NiAl (Pm-3m), H-O pair (interstitial H and O off-centre on a vacant Ni site), CsCl type structure, 108-site supercell, 4.10 Å apart, sharing no host neighbours, H beside 2 Ni, O beside 4 Al and 1 Ni
functional: r²SCAN
V_rel(pair) − ΣV_rel(isolated defects): 0.1 Å³
maximum displacement d_max of the host atoms: 0.29 Å
H Bader charge: -0.61 e
shortest H-Ni interatomic distance: 1.57 Å
O Bader charge: -1.72 e
shortest O-Al interatomic distance: 1.95 Å

nickel silicide NiSi (Pnma), As–C complex, with As substituting for Si and C sitting off-center in the Ni vacancy,, MnP type structure, 96-site supercell, 3.41 Å apart, on lattice sites 3.93 Å apart, sharing 1 host neighbour, C beside 4 Si and 1 Ni
functional: r²SCAN
V_rel(pair) − ΣV_rel(isolated defects): 0.0 Å³
maximum displacement d_max of the host atoms: 0.69 Å
As Bader charge: -0.11 e
shortest As-Ni interatomic distance: 2.29 Å
displacement of As from the ideal lattice site: 0.04 Å
C Bader charge: -2.53 e

Co (Fm-3m), interstitial O paired with Ti substituting for Co, 108-site supercell, 3.96 Å apart, sharing 1 host neighbour, O beside 6 Co, antiparallel moments
functional: r²SCAN
V_rel(pair) − ΣV_rel(isolated defects): 0.0 Å³
maximum displacement d_max of the host atoms: 0.18 Å
Ti Bader charge: 1.32 e
shortest Ti-Co interatomic distance: 2.44 Å
displacement of Ti from the ideal lattice site: 0.03 Å
O Bader charge: -1.16 e

Ru (P6_3/mmc), interstitial carbon atom paired with a substitutional sulfur atom on the ruthenium site, 96-site supercell, 1.77 Å apart, sharing no host neighbours, C beside 4 Ru
functional: r²SCAN
V_rel(pair) − ΣV_rel(isolated defects): -3.2 Å³
maximum displacement d_max of the host atoms: 0.18 Å
C Bader charge: -0.66 e
shortest C-Ru interatomic distance: 2.04 Å
S Bader charge: -0.28 e
shortest S-Ru interatomic distance: 2.21 Å

Rh (Fm-3m), interstitial O paired with Ru substituting for Rh, 108-site supercell, 1.91 Å apart, sharing no host neighbours, O beside 3 Rh
functional: r²SCAN
V_rel(pair) − ΣV_rel(isolated defects): -0.1 Å³
maximum displacement d_max of the host atoms: 0.26 Å
Ru Bader charge: 0.48 e
shortest Ru-Rh interatomic distance: 2.50 Å
displacement of Ru from the ideal lattice site: 0.29 Å
O Bader charge: -0.88 e

Ir (Fm-3m), chlorine-oxygen complex with each atom occupying its own iridium vacancy in an off-centre position, 108-site supercell, 3.04 Å apart, on lattice sites 3.85 Å apart, sharing no host neighbours, Cl beside 3 Ir, O beside 3 Ir
functional: r²SCAN
V_rel(pair) − ΣV_rel(isolated defects): 0.6 Å³
maximum displacement d_max of the host atoms: 0.13 Å
Cl Bader charge: -0.31 e
shortest Cl-Ir interatomic distance: 2.31 Å
displacement of Cl from the ideal lattice site: 0.65 Å
O Bader charge: -0.80 e

Ag (Fm-3m), In-Mn pair (In on Ag's site and Mn on Ag's site), 108-site supercell, 2.97 Å apart, on lattice sites 2.90 Å apart, sharing 4 host neighbours
functional: r²SCAN
V_rel(pair) − ΣV_rel(isolated defects): 0.4 Å³
maximum displacement d_max of the host atoms: 0.03 Å
In Bader charge: 0.38 e
shortest In-Ag interatomic distance: 2.91 Å
displacement of In from the ideal lattice site: 0.02 Å
Mn Bader charge: 0.78 e

Cu (Fm-3m), interstitial B paired with Mn substituting for Cu, 108-site supercell, 4.07 Å apart, sharing 1 host neighbour, B beside 6 Cu
functional: r²SCAN
V_rel(pair) − ΣV_rel(isolated defects): 0.0 Å³
maximum displacement d_max of the host atoms: 0.20 Å
Mn Bader charge: 0.72 e
shortest Mn-Cu interatomic distance: 2.51 Å
displacement of Mn from the ideal lattice site: 0.03 Å
B Bader charge: -0.25 e

Mo (Im-3m), interstitial hydrogen atom paired with a substitutional sulfur atom on the molybdenum site, 108-site supercell, 2.18 Å apart, sharing no host neighbours, H beside 3 Mo
functional: r²SCAN
V_rel(pair) − ΣV_rel(isolated defects): 2.3 Å³
maximum displacement d_max of the host atoms: 0.09 Å
H Bader charge: -0.42 e
shortest H-Mo interatomic distance: 1.84 Å
S Bader charge: -1.00 e
shortest S-Mo interatomic distance: 2.40 Å